Computed values

Crystal, Symmetry, Theory, Result
Cs3Y3PuS8, R-3m, r²SCAN+rVV10, magnetic polarization J 0.10 T
BaScMgBi2, "I-4m2, tetragonal", r²SCAN+rVV10, bulk elastic modulus 38 GPa
Ca2La, "Cm, monoclinic", DFT-r2SCAN, magnetic moment per atom 0.0 μ_B/atom
HgPdIr2O6, "Cmmm, orthorhombic", DFT-r2SCAN, Hg-5d N(EF) per eV per Hg atom 0.032; Pd-4d N(EF) per eV per Pd atom 0.48; Ir-5d N(EF) per eV per Ir atom 1.26; O-2p N(EF) per eV per O atom 0.29
Mn2SnS6, "C2/m, monoclinic", r²SCAN+rVV10, average QTAIM charge of Mn 1.35 e; average QTAIM charge of Sn 1.70 e; average QTAIM charge of S -0.73 e
SrAg, "Pnma, orthorhombic", DFT-r2SCAN, mean atoms-in-molecules (AIM) basin volume for Sr 23.5 Å3; mean atoms-in-molecules (AIM) basin volume for Ag 39.7 Å3
Hg2WBr8, "P-1, triclinic", r²SCAN+rVV10, E_f -0.5 eV atom⁻¹
Ti4CoAu, "P4/mmm, tetragonal", DFT-r2SCAN, closest Ti–Co contact distance 2.59 angstrom; dNN(Ti–Ti) 2.81 angstrom; closest Ti–Au contact distance 2.85 angstrom
Ba2SrGa2As4, "C2/m, monoclinic", r²SCAN with spin–orbit coupling, spin splitting ΔEVB 0.00 meV; spin-splitting parameter α of the valence band 0.00 eV Å; conduction band spin-splitting energy 0.00 meV; conduction-band spin-splitting constant α 0.00 eV Å
C11H8BrHgI2N3O, "C2/m, monoclinic", r²SCAN+rVV10, Hg 5d orbital occupancy per atom 9.9; occupied Hg 5d band centre relative to the VBM -6.45 eV; C 2p orbital occupancy per atom 2.6; occupied C 2p band centre relative to the VBM -5.17 eV; O 2p orbital occupancy per atom 4.6; occupied O 2p band centre relative to the VBM -3.09 eV
C10H12BrNO3, P21, r²SCAN+rVV10 shifted to the HSE06 gap, static index of refraction (electronic only) 1.70; optical dielectric constant 2.90; refractive index n (λ = 589 nm) 1.74; double refraction at long wavelengths 0.260; Δn at 589 nm 0.291; reciprocal dispersive power 31
PuHCl, "R-3m, rhombohedral", r²SCAN+rVV10, Pu-site μ_spin magnitude (incl. SOC) 4.25 μ_B
LaSb2P, "Pm, monoclinic", r²SCAN+rVV10, La-5d N(EF) per eV per La atom 0.003; La-4f N(EF) per eV per La atom 0.003; Sb-5s N(EF) per eV per Sb atom 0.002; Sb-5p N(EF) per eV per Sb atom 0.018; P-3p N(EF) per eV per P atom 0.001
LiSr2CoN2, P42/mnm, r²SCAN shifted to the HSE06 gap, theoretical energy difference ΔE (absorption onset minus band gap) 0.27 eV; optical absorption edge at 10 μm⁻¹ (direct transitions only) 2.16 eV; α at 589 nm (direct transitions only) 4.1 per μm; ideal solar cell efficiency for a 0.5 μm thick absorber with direct absorption only 24.0 %
Bi2MgTe4, "R-3m, rhombohedral", r²SCAN+rVV10, theoretical band gap 1.0 eV
YNiZnGe2, "I-4m2, tetragonal", DFT-r2SCAN, reflectance (λ = 450 nm) 45 %; reflectance (λ = 550 nm) 45 %; reflectance (λ = 633 nm) 49 %; reflectance (λ = 650 nm) 51 %